First-principles data

Calculations on a Ga atom (bonded to 4 O; 1.62 Å from the defect) at an O vacancy (charge +2; the missing O was bonded to 2 Ga and 1 Zn; nearest metals Ga at 1.6 Å, Zn at 1.9 Å, Zn at 2.5 Å, Ga at 2.8 Å and Zn at 3.1 Å) in InGaZnO4 in the amorphous state with HSE06 on r2SCAN geometries (remark: such values missed their lab check; a learned potential made the glass; includes a lasting rearrangement of the glass) yield a gallium-71 quadrupolar coupling C_Q of -15.9 MHz.
Calculations on a Ga atom (bonded to 5 O; to 4 O without the defect; 2.57 Å from the defect) at interstitial H (charge -1; as a hydroxyl; nearest metals In at 2.5 Å, Zn at 2.6 Å, Ga at 2.6 Å, In at 2.6 Å and In at 3.0 Å) in amorphous mixed oxide of indium, gallium and zinc in the atomic proportions 2:1:1 with DFT-r2SCAN (remark: such values missed their lab check; a learned potential made the glass; it may ionize in a larger cell; metals trap two of the electrons, and in HSE06 such forms are almost never as stable as charge +1; includes a lasting rearrangement of the glass) yield a gallium-71 quadrupolar coupling C_Q of 16.1 MHz and a quadrupolar asymmetry parameter ηQ of 0.66.
Calculations on a Ga atom (bonded to 4 O; 3.62 Å from the defect) at an O vacancy holding one H (charge -1; as H on metal; the missing O was bonded to 2 Ga and 1 Zn; nearest metals Ga at 1.4 Å, Zn at 1.5 Å, Ga at 2.1 Å, Zn at 3.1 Å and Ga at 3.3 Å) in amorphous Ga-Zn-O with Ga:Zn = 2:1 with LAK on r2SCAN geometries (remark: such values missed their lab check; a learned potential made the glass; metals trap two of the electrons, and in HSE06 such forms are almost never as stable as charge +1) yield a gallium-71 quadrupolar coupling C_Q of -16.0 MHz.
With HSE06 on r2SCAN geometries, we obtain for a Ga atom (bonded to 4 O at 1.79 to 1.86 Å) (the higher in coupling of 2 such) in amorphous mixed oxide of indium, gallium and zinc in the atomic proportions 1:3:2 (quenched, defect-free, sample ID 1) (remark: such values missed their lab check; a learned potential made the glass) a gallium-71 quadrupolar coupling C_Q of 17.2 MHz.
Calculations on a Ga atom (bonded to 5 O; 3.73 Å from the defect) at an O vacancy holding one H (charge -1; as H on metal; the missing O was bonded to 3 Ga; nearest metals Ga at 1.6 Å, Ga at 1.6 Å, Ga at 2.1 Å, Ga at 3.3 Å and Ga at 3.4 Å) in Ga2O3 in the amorphous state with HSE06 on r2SCAN geometries (remark: such values missed their lab check; a learned potential made the glass; metals trap two of the electrons, and in HSE06 such forms are almost never as stable as charge +1; the sign means little, as η is near 1) yield a gallium-71 quadrupolar coupling C_Q of -30.7 MHz.
Calculations on a Ga atom (bonded to 4 O; 3.89 Å from the defect) at an O vacancy (charge +2; the missing O was bonded to 2 Ga and 1 Zn; nearest metals Ga at 1.9 Å, Ga at 2.0 Å, Zn at 2.2 Å, Zn at 3.1 Å and Ga at 3.2 Å) in amorphous Ga-Zn-O with Ga:Zn = 1:1 with LAK on r2SCAN geometries (remark: such values missed their lab check; a learned potential made the glass) yield a gallium-71 quadrupolar coupling C_Q of 12.3 MHz.
Calculations on a Ga atom (bonded to 4 O at 1.82 to 1.90 Å) in amorphous mixed oxide of indium, gallium and zinc in the atomic proportions 1:4:1 (quenched, defect-free, sample ID 2) with HSE06 on r2SCAN geometries (remark: such values missed their lab check; a learned potential made the glass) yield a gallium-71 quadrupolar coupling C_Q of 16.1 MHz.
With HSE06 on r2SCAN geometries, we obtain for a Ga atom (bonded to 4 O; 3.82 Å from the defect) at an O vacancy (charge +2; the missing O was bonded to 3 In and 1 Ga; nearest metals In at 2.2 Å, In at 2.3 Å, In at 2.4 Å, Ga at 2.4 Å and In at 3.1 Å) in amorphous mixed oxide of indium, gallium and zinc in the atomic proportions 4:1:1 (remark: such values missed their lab check; a learned potential made the glass; the sign means little, as η is near 1) a gallium-71 quadrupolar coupling C_Q of -22.6 MHz.
Calculations on a Ga atom (bonded to 4 O; 2.80 Å from the defect) at an O vacancy holding one H (charge +1; as H on metal; the missing O was bonded to 1 In and 2 Ga; nearest metals Ga at 1.7 Å, In at 2.2 Å, Ga at 2.8 Å, In at 3.4 Å and Ga at 3.6 Å) in amorphous In-Ga-O with In:Ga = 1:1 with LAK on r2SCAN geometries (remark: such values missed their lab check; a learned potential made the glass; includes a lasting rearrangement of the glass) yield a gallium-71 quadrupolar coupling C_Q of -27.5 MHz.
With HSE06 on r2SCAN geometries, we obtain for a Ga atom (bonded to 4 O; 1.77 Å from the defect) at an O vacancy (charge +2; the missing O was bonded to 2 In and 1 Ga; nearest metals Ga at 1.8 Å, In at 2.5 Å, In at 2.6 Å, In at 2.9 Å and In at 3.4 Å) in amorphous In-Ga-O with In:Ga = 2:1 (remark: such values missed their lab check; a learned potential made the glass; includes a lasting rearrangement of the glass) a gallium-71 quadrupolar coupling C_Q of 23.4 MHz.
With LAK on r2SCAN geometries, we obtain for a Ga atom (bonded to 4 O; 3.86 Å from the defect) at interstitial H (charge -1; as H on metal; nearest metals Zn at 1.7 Å, In at 2.1 Å, Zn at 2.3 Å, Ga at 2.6 Å and In at 3.2 Å) in amorphous mixed oxide of indium, gallium and zinc in the atomic proportions 1:1:2 (remark: such values missed their lab check; a learned potential made the glass; usually not the lowest form at this charge) a gallium-71 quadrupolar coupling C_Q of -15.2 MHz.
Calculations on a Ga atom (bonded to 4 O; to 5 O without the defect; 2.52 Å from the defect) at an O vacancy (charge +2; the missing O was bonded to 2 In, 1 Ga and 1 Zn; nearest metals Zn at 1.9 Å, In at 2.3 Å, In at 2.5 Å, Ga at 2.5 Å and Ga at 3.6 Å) in amorphous mixed oxide of indium, gallium and zinc in the atomic proportions 10:1:1 with DFT-r2SCAN (remark: such values missed their lab check; a learned potential made the glass) yield a gallium-71 quadrupolar coupling C_Q of 21.8 MHz and a quadrupolar asymmetry parameter ηQ of 0.68.